Simulation summary

HSE06 ΔSCF on r²SCAN+rVV10 geometries run on amorphous InGaZnO4 with 6.9 OH per nm², surface In atom (bonded to 4 O, and to O of the adsorbate; 0.7 Å below the adsorbate-free surface's top heavy atom) beside the adsorbed product of the step O-In(acac)2* + H2O → O-In(OH)(acac)* + Hacac (earlier: In(acac)3 binds at O-H and loses acac as Hacac), coverage 0.86 per nm² (remark: its lab check passed, but had no case like this; one small patch, and a learned potential made the glass; the surface is metastable, as it has a lower form; the product may have lower forms) finished: In 3d5/2 BE shift from the substrate signal = 0.05 eV
r²SCAN ΔSCF on r²SCAN+rVV10 geometries run on fluorinated bixbyite-type In2O3(111) with 3.4 F atoms/nm² in bridge sites, surface In atom (bonded to 4 O, and to 2 F of the adsorbate; 1.1 Å below the adsorbate-free surface's top heavy atom; one of 2 alike) beside reacted MoF6 (split into F5MoO (with O from the slab, on In) and F (on In)), coverage 0.56 per nm² (remark: its lab check passed, but had no case like this; other products may be lower) finished: In 3d5/2 BE shift from the substrate signal = 0.42 eV, ΔBE_initial(In 3d5/2) vs. substrate peak = 0.21 eV, In 3d5/2 final-state shift vs. the substrate line = 0.21 eV
r²SCAN ΔSCF on r²SCAN+rVV10 geometries run on bare 4H-SiC(11-20), In atom (in CH3In; bonded to C, and to C and Si of the surface) of reacted InMe3 (split into CH3In (on C and Si), CH3 (on Si) and CH3 (on C)), coverage 0.93 per nm² (remark: not checked against measurements; other products may be lower) finished: binding-energy shift ΔEB of the In 3d5/2 peak from In with 3 C neighbours in trimethylindium vapour = -0.99 eV, In 3d5/2 ΔBE (initial state) relative to In bonded to 3 C in gaseous trimethylindium (TMIn) = 1.14 eV, final-state (screening) contribution to the In 3d5/2 core-level shift relative to In bonded to 3 C in gaseous InMe3 = -2.13 eV
HSE06 ΔSCF on r²SCAN+rVV10 geometries run on hydroxylated rutile SnO2(110) (OH_t 4.7 nm⁻², OH_br 4.7 nm⁻²), In atom (in CH4InO; bonded to O and C, and to 2 O of the surface) of the adsorbed product of the step O-InMe2* + H2O → O-InMe(OH)* + CH4 (earlier: InMe3 binds at O-H and loses Me as CH4), coverage 0.78 per nm² (remark: not checked against measurements; the product may have lower forms) finished: binding-energy shift ΔEB of the In 3d5/2 peak from In with 3 C neighbours in trimethylindium vapour = 0.23 eV
PBEsol ΔSCF on r²SCAN+rVV10 geometries run on bare InAs(110), surface In atom (bonded to 3 As, and to S of the adsorbate; 0.2 Å below the adsorbate-free surface's top heavy atom) beside the adsorbed product of the step H2S → SH* + H* (H2S dissociates at a bond to H), coverage 0.64 per nm² (remark: its lab check passed, but had no case like this; the product may have lower forms) finished: In 3d5/2 BE shift from the substrate signal = -0.03 eV
HSE06 ΔSCF on r²SCAN+rVV10 geometries run on bare InP(110), surface In atom (bonded to 3 P, and to F of the adsorbate; 0.4 Å below the adsorbate-free surface's top heavy atom; one of 2 alike) beside reacted SF6 (split into F3S (with no bond to the surface), 2 × F (on In) and F (on P)), coverage 0.68 per nm² (remark: its lab check passed, but had no case like this; other products may be lower) finished: In 3d5/2 BE shift from the substrate signal = 0.21 eV
HSE06 ΔSCF on r²SCAN+rVV10 geometries run on α-quartz SiO2(10-10) with 7.6 vicinal silanols per nm², In atom (bonded to 3 C, and to O of the surface) of intact adsorbed InMe3, coverage 0.76 per nm² (remark: not checked against measurements) finished: binding-energy shift ΔEB of the In 3d5/2 peak from In with 3 C neighbours in trimethylindium vapour = -0.94 eV